Simulation summary

compound  symmetry  case  theory  remark  result
4H-SiC  P6_3mc, #186  substitutional vanadium impurity at the Si site neighboring a substitutional Mg impurity at the Si site, 4H polytype, charge +1, spin 1, on the hexagonal site of Si and the quasi-cubic site of Si, about Cs symmetry, nucleus: Si with 4 C at 1.85 to 1.88 Å, 1.85 Å from the atom with the most spin, mean of 2 alike  DFT-HSE06  the isotropic part lacks core polarization  A_iso(²⁹Si) 12.7 MHz; anisotropic ²⁹Si hyperfine constant b (A∥ = a + 2b) -0.44 MHz
HfO2  Pca21  C on O's site, on the O site with 3 Hf neighbours at a mean 2.10 Å, net spin 0 μB at charge 0 and 1 μB at charge -1, in a metastable form at charge -1  HISS  this method missed its lab check  (0/-) level relative to the valence band maximum 3.64 eV; (0/-) level's depth below the conduction band minimum 3.33 eV
clean Mo(211) surface after uptake of 1.0 N atoms/nm²  -  reaction N(g) → N(surface), 0.97 nm² cell  rev-vdW-DF2//r2SCAN+rVV10  r2SCAN+rVV10 missed its lab check; r2SCAN+rVV10's magnetism here may be an artefact  mean energy of reaction for building up this coverage from zero -6.61 eV
vitreous LaAlO3  -  one Ne atom, at one cell's bottleneck, in a ring of 1 Al, 3 La and 4 O atoms, centred 1.68 Å from the nearest atom of the undisturbed glass, closest contact Ne to O 2.40 Å  r2SCAN on r2SCAN+rVV10 geometries  not checked against measurements; a learned potential made the glass; bonds of the glass change  energy barrier for permeation from the gas phase to the highest saddle point on the most favourable path through the glass 1.68 eV
gaseous TiEtCl2  -  name: dichloro(ethyl)titanium  binary-encounter-Bethe (BEB) theory on Hartree-Fock orbitals with an ωB97M-V threshold  not checked against measurements  kiz (Maxwellian, Te = 2 eV) 3.4e-16 m³/s
gallium nitride GaN  -  Mn–Ca complex (MnGa–CaGa), charge +1, spin 1, about Cs symmetry, nucleus: Mn with 4 N at 1.73 to 1.83 Å, part of the defect and with the most spin  PBEsol on HSE06 geometries  transition-metal guests' couplings missed their lab check; the orbital term is left out, and may be large  isotropic part of the manganese-55 hyperfine interaction -80.0 MHz; A_aniso(⁵⁵Mn) (A∥ = A_iso + 2A_aniso) 14.6 MHz
an intermediate of the gas-phase ligand exchange TaH3Cp2 + AlCl3 → TaH3CpCl + AlCpCl2  -  singlet, with both the old and the new bonds  ωB97M-V//ωB97X-D3(BJ)  not checked against measurements  enthalpy at 298 K with respect to the infinitely separated reactants 61.6 kJ/mol
CH3CNC(CH2)CH2* dissociating to CH3CNC(CH)CH2* + H* on Al/Cu-terminated θ-CuAl2(101)  -  -  rev-vdW-DF2  not checked against measurements  reaction energy for separately adsorbed reactants and products 0.61 eV
an O vacancy with 2 N in place of 2 O beside it near the interface of monoclinic HfO2(001) on amorphous SiO2  -  0.7 Å into the monoclinic HfO2 from interface 1  HISS  one site in one model; involves a charge at which two N have bonded as N2 or its anion; the defect moves or rebonds away from this site; the same calculation in HSE06 missed its lab check  +6/+5 transition energy with respect to the valence-band top of monoclinic HfO2 0.75 eV
gaseous RuCl(NH2)  -  name: amidochlororuthenium  binary-encounter-Bethe (BEB) theory on Hartree-Fock orbitals with an ωB97M-V threshold  not checked against measurements; its ionization threshold is unsure  total ionization cross section at an incident electron energy of 10 eV 0.0792 Å²; total ionization cross section at an incident electron energy of 12 eV 0.443 Å²; total ionization cross section at an incident electron energy of 15 eV 1.84 Å²
cleavage of the AlH–acac bond of adsorbed AlH(acac) on the Al-terminated (10-11) surface of Ni2Al3  -  acac: acetylacetonate  RPBE//rev-vdW-DF2  -  intrinsic activation energy of the surface step, from the adsorbed reactant 1.08 eV
indium gallium zinc oxide InGaZnO4  -  O primary knock-on atom (PKA), layered, Ga/Zn-ordered structure, axes b < a < c, bonded to 1 Ga and 3 In, 182-atom cell at 0 K, kicked about 3° off [010], 43° from pointing at a bonded neighbour, on a line that passes 0.2 Å from the O atom 3.3 Å ahead, one trajectory after a recoil of 15.7 eV  r2SCAN molecular dynamics  -  final PKA distance d_final from its starting site 3.7 Å
α-cristobalite SiO2(101) slab with 4.9 single Si–OH groups per square nanometer of surface  -  reaction Ge-O-H* + GaMe3 → Ge-O-GaMe2* + CH4 (next cycle's ligand exchange; following O-H* + GeCl4 → O-GeCl3* + HCl and then O-GeCl3* + H2O → O-GeCl2(OH)* + HCl and then O-GeCl2(OH)* + H2O → O-GeCl(OH)2* + HCl and then O-GeCl(OH)2* + H2O → O-Ge(OH)3* + HCl; the grafted Ge is bonded to one O of the surface), 1.63 nm² cell  HSE06-D3(BJ)//r2SCAN+rVV10  not checked against measurements  initial-state adsorption energy ΔE_ads (negative if energetically favourable) -0.83 eV; reaction energy from separated reactants to separated products -1.33 eV; E_rxn at the preferred site among those considered (non-interacting reactants to non-interacting products) -1.67 eV; E(adsorbed products before desorption) − E(separated reactants) -1.56 eV; E_des of the gas-phase product 0.22 eV
gallium phosphide GaP  -  substitutional Pt impurity at the Ga site (PtGa), charge +1, spin 1, about Cs symmetry, nucleus: Pt with 4 P at 2.31 to 2.34 Å, part of the defect and with the most spin  r2SCAN on HSE06 geometries  the ground state is unsure  spin-up minus spin-down electron count in the atom's Voronoi cell 0.569 electrons
orthorhombic N2 O1 Si2  Cmc2_1, #36  substitutional Ti impurity at the Si site (TiSi), net spin 0 μB at charge 0 and 1 μB at charge -1  DD-r2SCAN  -  (0/-) level relative to the valence band maximum 4.95 eV; (0/-) level's depth below the conduction band minimum 3.10 eV
tetragonal intermetallic Ru2Al3  I4/mmm, #139  solute Ag atoms, rich limits set by the pure elements or spontaneous vacancies, ignoring other compounds  DFT-r2SCAN  this method missed its lab check; this route is in doubt  equilibrium Ea for Ru-vacancy-assisted diffusion from the ground-state site, Ru-rich 5.81 eV; equilibrium activation energy for diffusion by the Al vacancy mechanism, relative to its most stable site (Ru-rich limit) 2.90 eV; equilibrium activation energy for diffusion by the Ru vacancy mechanism, relative to its most stable site (Al-rich limit) 3.85 eV; equilibrium Ea for Al-vacancy-assisted diffusion from the ground-state site, Al-rich 7.32 eV